TiCuAl (P-6m2), (11-20) surface, 6.3 Å film by PBEsol → surface energy 2.03 J/m^2
KAgReBrCl5 (P1, No. 1) by r2SCAN → net magnetic moment μ 0.33 Bohr magnetons per atom
Fe4Pd5 (I4/mmm, No. 139), (100) surface plane, 8.0 Å slab by GAM (remark: doubtful: it includes the strain energy of another functional's geometry) → surface energy 1.53 J/m^2
TiTaCr4 (F-43m) by r2SCAN+rVV10 → average DOS within approximately ±0.4 eV of the Fermi level 0.656 states/eV per atom